- OH adsorbed on the clean adatom–rest-atom reconstructed Si(111)-(2×2) surface, adsorbed without dissociation, 0.65/nm²: r2SCAN+rVV10 (remark: the gap nearly closes, so it's sensitive to the cell and method) vacuum level shift on adsorption -0.06 eV, magnitude of the adsorbate's Hirshfeld spin moment 0.00 μB